First-principles data

## YAlTe3 (I-4m2)
rev-vdW-DF2 results
ΔHf: -0.8 eV per atom